DFT results

Q: What does DFT-r2SCAN give for In2Sc8Ba2Si2O3 in I4/mmm?
A: The K_0 is 57 GPa.